First-principles data

CsKSeF6 (P312), neutral Cs interstitial, 27-atom cell
functional: DFT-r2SCAN
net spin moment of the cell: 0.999 μB
largest spin moment on one atom: 0.184 μB

TlCuMnSe₂ (I4̄m2, No. 119), neutral copper vacancy defect (Vac_Cu), 25-atom simulation cell
functional: r2SCAN+rVV10
remark: not the ground state
net spin moment of the cell: 24 μB
largest spin moment on one atom: 4.316 μB

Cu3Au-type CrPt₃, bismuth atom occupying a platinum lattice site (Bi_Pt), 1 out of 24
functional: HISS
remark: doubtful
net spin moment of the cell: 34.25 μB

Cr₇Se₈ (C2/m, No. 12), tellurium atom occupying a selenium lattice site (Te_Se) (site 1 of 3), 1 out of 16
functional: HISS
net spin moment of the cell: 6.406 μB
largest spin moment on one atom: 3.529 μB

Sr2CoTaO6 (Fm-3m), Mn substituting for Co, 1 in 4
functional: PBEsol+SOC
remark: doubtful: the moment doesn't fit the electron count, so bands are partly filled on this k-mesh
net spin moment of the cell: 3.423 μB
largest spin moment on one atom: 2.653 μB
largest orbital moment on one atom, in size: 0.026 μB

Ba₃Al₂Sn₃ (P2₁/m, No. 11), neutral barium vacancy defect (Vac_Ba) (12-fold site), 32-atom simulation cell
functional: N12
net spin moment of the cell: 0.029 μB
largest spin moment on one atom: 0.001 μB

Fr₄TeO₅ (I4, No. 79), vanadium atom occupying a tellurium lattice site, 1 out of 4
functional: r2SCAN+D3(BJ)-ATM
net spin moment of the cell: 1 μB

K₄Ag₂SbBi (Amm2, No. 38), neutral bismuth vacancy defect (Vac_Bi), 32-atom simulation cell
functional: MS1
remark: doubtful: the moment doesn't fit the electron count, so bands are partly filled on this k-mesh
net spin moment of the cell: 0.750 μB
largest spin moment on one atom: 0.019 μB